Calculated properties

tetragonal HfSiO<sub>4</sub> (I4<sub>1</sub>/amd), Fe substitutional on Hf, charge -2, spin 2, about D2d symmetry, nucleus: Fe with 8 O at 2.16 to 2.39 Å, part of the defect and with the most spin | DD-PBE0 on HSE06 geometries (remark: transition-metal guests' couplings missed their lab check; the orbital term is left out, and may be large) | isotropic ⁵⁷Fe hyperfine coupling a: -23.2 MHz | axial ⁵⁷Fe hyperfine coupling b (A∥ = a + 2b): 5.80 MHz